Task: estimate the DFT-r2SCAN result for CrCs₈F₄₈H₈Hg₇ [Cm, monoclinic] (remark: the magnetic order is undecided).
Answer: largest atomic moment 1.19 μB, magnetisation 0.02 T, size of the spin polarisation at Fermi level 72 % and lead of parallel spins over the best other order 0.0 meV per magnetic atom

Q: What does DFT-r2SCAN give for MnPd₇₂Si₂₃ [P1, triclinic] (remark: the magnetic order is undecided)?
A: The largest atomic moment is 4.04 μB, the magnetisation is 0.04 T and the size of the spin polarisation at Fermi level is 3 %.

Q: What does DFT-r2SCAN give for Gd₃In [Pm3̄m, cubic]?
A: The largest atomic moment is 7.55 μB, the magnetisation is 2.33 T, the size of the spin polarisation at Fermi level is 34 % and the lead of parallel spins over the best other order is 30 meV per magnetic atom.

Task: estimate the r2SCAN+rVV10 result for MoO₆Sr₂Ta [I4/m, tetragonal].
Answer: largest atomic moment 1.47 μB, magnetisation 0.00 T and lead of parallel spins over the best other order -120 meV per magnetic atom

Task: estimate the r2SCAN+D4 result for Br₃FU [C2/m, monoclinic] (remark: the magnetic order is undecided).
Answer: largest atomic moment 1.70 μB, magnetisation 0.15 T and lead of parallel spins over the best other order 0.0 meV per magnetic atom

Task: estimate the DFT-r2SCAN result for O₃₆VZn₃₅ [P3m1, trigonal] (remark: the magnetic order is undecided).
Answer: largest atomic moment 1.47 μB, magnetisation 0.03 T, size of the spin polarisation at Fermi level 2 % and lead of parallel spins over the best other order 4 meV per magnetic atom

Task: estimate the r2SCAN+U result for CrSn(PO4)2 [P21/m].
Answer: largest atomic moment 3.09 μB, magnetisation 0.00 T and lead of parallel spins over the best other order -2 meV per magnetic atom

Q: What does DFT-r2SCAN give for Zr2PtAl3 [R-3m]?
A: The largest atomic moment is 0.33 μB, the magnetisation is 0.00 T, the size of the spin polarisation at Fermi level is 0.00 % and the lead of parallel spins over the best other order is -10 meV per magnetic atom.